{"compound": "calcium yttrium germanide Ca3Y3Ge4", "space_group": "Amm2", "method": "r2SCAN meta-GGA", "interband ε2 (3 eV)": 13, "interband ε2 (5 eV)": 7.8}
{"compound": "InRh5S8", "space_group": "F-43m", "method": "r2SCAN meta-GGA", "interband ε2 (0.5 eV)": 8.4, "interband ε2 (0.75 eV)": 8.2, "interband ε2 (1 eV)": 8.2, "interband ε2 (1.25 eV)": 13, "interband ε2 (1.5 eV)": 16, "interband ε2 (2 eV)": 16}